DFT results

the aqueous oxidation of the Ge-Si bond of Ge(SiH3)3-SiH3 (a cluster model of SiGe) by HO2⁻, 3 further explicit waters, etchant at 1 mol/L, multistep oxidation by PBE0-D3(BJ)/SMD//B3LYP-D4 (remark: this method missed its lab check; the change with temperature is unreliable; the vibrations don't confirm a saddle; a lower path may exist; ωB97M-V's barriers for Ge and SiGe are far above those from measured etch rates) => common logarithm of the transition-state theory (TST) rate per bond per second in 1 molar etchant at 80 °C 5.8
Mo at the coincidence interface of Ru(0001) with Al-terminated α-Al2O3(0001), 1 solute per 0.76 nm², 3:1 surface unit cell match, twist angle 30°, Al₂O₃ strain -1.6% and -1.6% by DFT (r2SCAN) (remark: this method missed its lab check; an idealized interface, with no sites tried inside the Al2O3; the cell's two interfaces act on each other across the thin layer) => free-surface minus interface segregation energy per solute atom (Rice-Wang, negative = embrittling), with the solute on the Ru fracture surface 0.03 eV, W_sep(segregated) − W_sep(clean), solute on the Ru free surface 0.01 J/m²
Al(OH)₂(H₂O)-SbH₂ + H₂O₂ reaction in water (Al–Sb bond oxidation, cluster model of AlSb), explicit solvation by 3 extra waters, 1 molar etchant, oxidation in more than one elementary step by PBE0-D3(BJ)/SMD//B3LYP-D4 (remark: this method missed its lab check; includes the metal's uptake of water; the metal may hold too few waters) => complexation free energy at 25 °C (reactant complex minus separated reactants) -11.9 kJ/mol, first transition-state free energy referenced to the reactants at infinite separation (aluminum–oxygen bond formation, 25 °C) 10.2 kJ/mol, ΔG of the first intermediate (bond unbroken, new non-aqua ligand on the metal) vs. separated reactants at 25 °C 9.5 kJ/mol, Gibbs free energy of TS2 (3 H transfers) relative to the separated reactants at 25 °C 26.3 kJ/mol, G(INT2) − G(separated reactants) at 25 °C (bond intact, new non-aqua ligand on the metal) -8.1 kJ/mol, Gibbs energy of the third transition state relative to the separated reactants (Sb-O forms, Al-Sb breaks, O-O breaks and H transfer, 25 °C) 34.3 kJ/mol
N₂ on 1L h-BN, free-standing, intact molecule, surface coverage 0.74 nm^-2 by rev-vdW-DF2//r2SCAN+rVV10 (remark: not checked against measurements) => adsorbate binding energy Eb (more negative = stronger binding) -0.10 eV
formation of [Sn(NH₂OH)(OH)₄(H₂O)] and H₂O from [Sn(OH)₄(H₂O)₂] and NH₂OH in aqueous solution, ligand, in any protonation state: hydroxylamine by ωB97M-V/SMD//B3LYP-D4 with 12 explicit outer waters plus a DLPNO-CCSD(T) correction found without them (remark: not checked against measurements, and ωB97M-V/SMD's mean absolute error on binding constants is 1.8 log units) => common logarithm of the reaction equilibrium constant at 25 °C 1.1
monoclinic ZrO₂, interstitial Ag (Agᵢ), Δμi = 0 for all elements, relative to the elemental phases by rev-vdW-DF2 with HSE06 band edges (remark: a lower state may be missing; not checked against measurements) => defect formation energy with EF halfway between the VBM and CBM 3.80 eV, stable charge state q at midgap EF 1 e
Ti-doped polar orthorhombic HfO₂ (Pca2₁) with Ti on 6.25% of cation sites, εxx = εyy = +2% referred to the polar phase's (111) plane, this phase's own lowest-energy orientation, one SQS realization, Hf₃₀Ti₂O₆₄ by DFT (r2SCAN) (remark: not checked against measurements) => short lattice constant of the pseudocubic cell 5.047 Å, intermediate pseudocubic lattice parameter 5.073 Å, longest pseudocubic lattice parameter 5.311 Å
amorphous In2O3, In atom (bonded to 4 O; to 5 O without the defect; 3.29 Å from the defect) at interstitial H (charge +1; as a hydroxyl; nearest metals In at 2.7 Å, In at 2.8 Å, In at 3.1 Å, In at 3.2 Å and In at 3.2 Å) by LAK on r2SCAN geometries (remark: such values missed their lab check, which had only other elements; a learned potential made the glass; includes a lasting rearrangement of the glass) => C_Q(¹¹⁵In) -227 MHz
rutile (TiO₂), substitutional In on the Ti site (InTi) by DD-RSH-CAM (remark: a lower state may be missing; this method missed its lab check on levels) => emission FWHM at 300 K for electron capture in charge state 0 0.78 eV
freestanding HfO₂ membrane with (101) faces and 5 cation layers, derived from the tetragonal P42/nmc polymorph, hkl for a 3.6 × 3.6 × 5.2 Å cell, ε_biax = +1.5%, bare by r2SCAN on r2SCAN+rVV10 geometries (remark: not checked against measurements) => E_rel of the parent bulk at equal strain (ref. unstrained bulk m-phase, P21/c) 153.5 meV per cation
amorphous SiO2 with 4.1 OH per nm², band of the C-H stretch of CH bonded to two C (5 modes per cell) at the reacting site after the step O-H* + SiPh(OMe)3 → O-SiPh(OMe)2* + MeOH, 1.5 nm² cell by r2SCAN+rVV10 (remark: such values missed their lab check in r2SCAN+rVV10; one small patch, and a learned potential made the glass; the product may have lower forms) => harmonic wave number of the lowest-energy mode in the band 3125 cm-1, harmonic wave number of the uppermost mode in the band 3175 cm-1
wurtzite AlN with 4.17% In and 4.17% Y on the cation sublattice, cell and ions relaxed to zero stress, one Al₄₄In₂Y₂N₄₈ SQS cell, single ferroelectric domain by r2SCAN+rVV10 (remark: not checked against measurements) => stiffness coefficient C11 370 GPa, stiffness coefficient C12 140 GPa, stiffness coefficient C13 112 GPa, stiffness coefficient C33 350 GPa, stiffness coefficient C44 110 GPa
β-Si₃N₄(0001) with a mixed termination of 6.0 NH₂ nm⁻² and 6.0 NH nm⁻², etch step (*N)2(*NH)Si(CH3) + HF(g) + H2O(g) → (*N)2(*NH)SiF + CH4(g) + H2O(g) (HF replacing CH3, with H2O as the proton's relay), cell area 1.50 nm² by HSE06-D3(BJ)//r2SCAN+rVV10 with a ωB97M-V cluster correction (remark: r2SCAN+rVV10 missed its lab check on barriers) => activation barrier relative to the adsorbed reactants 2.28 eV, ΔE‡ measured from the separated reactants 1.08 eV, reverse activation barrier measured from an intermediate state 3.36 eV
gaseous Ti(OMe)4(NMe3) by PBE0-D3(BJ) => total dipole moment 1.28 D, energy of the highest occupied molecular orbital -7.12 eV, computed E_gap (HOMO-LUMO) 6.28 eV, zero-point energy (ZPE) 761.5 kJ/mol, S°_298 622 J/(mol K), harmonic vibrational frequency of the most intense IR band 1147 cm-1
[VF₃(H₂O)₃] in aqueous solution, octahedral, spin multiplicity 3 by B3LYP-D4/C-PCM with no outer waters => highest vibrational wavenumber in the harmonic approximation 3827 cm-1
the gas-phase reaction ZnCl(NHtBu) → ZnCl(NH2) + Me2C=CH2 by transition-state theory on ωB97M-V//PBE0-D3(BJ) (remark: not checked against measurements) => base-10 logarithm of the high-pressure limiting rate constant (in s⁻¹) at 200 °C -18.0, base-10 logarithm of the high-pressure limiting rate constant (in s⁻¹) at 300 °C -12.6, base-10 logarithm of the high-pressure limiting rate constant (in s⁻¹) at 400 °C -8.7